First-principles data

crystal, symmetry, functional, remark, result
AgAlY, "P63/mmc, No. 194", GGA-PBEsol, without LO-TO splitting, top optical phonon 284 cm⁻¹
ordered Mg0.5Cd0.5O, "I-42d, No. 122", AK13, doubtful, hole mass (harmonic mean over directions) 1.797 m_e